crystal  space group  system  method  result
HfGeSb₂Te₆  Cm, #8  gap: G0W0, wavelength: 1064, thickness: 500  G0W0 from r²SCAN  theoretical G₀W₀ quasiparticle gap to which the spectrum is aligned 0.76 eV
rhombohedral cesium germanium bromide  -  gap: G0W0, wavelength: 1550, thickness: 500  G0W0 from r²SCAN  theoretical G₀W₀ quasiparticle gap to which the spectrum is aligned 2.20 eV
MgTeCl<sub>6</sub>  R3  -  G0W0 from r²SCAN  theoretical G₀W₀ quasiparticle gap to which the spectrum is aligned 4.96 eV; theoretical E<sub>g</sub> (G0W0) 4.96 eV
Ba<sub>3</sub>CaMoO<sub>7</sub>  P2<sub>1</sub>/m  gap: G0W0, wavelength: 589, thickness: 500  G0W0 from r²SCAN  theoretical G₀W₀ quasiparticle gap to which the spectrum is aligned 3.69 eV